Simulation summary

ωB97M-V//r2SCAN+rVV10 run on NF3 adsorbed on bare rutile SnO2(110), coverage 0.78 per nm², intact (remark: not checked against measurements; depends on the slab's thickness; at best metastable, as a reacted form is lower in r2SCAN+rVV10) finished: electronic adsorption energy ΔE_ads, exothermic negative = -0.58 eV
PBE0-D3(BJ)/SMD//B3LYP-D4 run on aqueous cleavage of the Si-O bond of Si(OSi(OH)3)F2-OSi(OH)3 (a cluster model of SiO2) by water (helped by H3PO4), 3 additional explicit water molecules, 1 M etchant, associative mechanism (remark: this method missed its lab check) finished: Gibbs free energy of the fourth transition state (Si-O bond cleavage) relative to the separated reactants at 25 °C = 38.0 kJ/mol, ΔG(separated reactants → product complex) at 25 °C = 12.4 kJ/mol